Calculated properties

We ran DFT-r2SCAN on an O atom (bonded to 2 In and 1 Ga at 1.79 to 2.18 Å) in InGaZnO4 (amorphous) (quenched structure 7, no defects) (remark: such values missed their lab check; a learned potential made the glass) and found that its electric quadrupole coupling constant C_Q of the O-17 nucleus is 3.60 MHz and its η (EFG) is 0.61.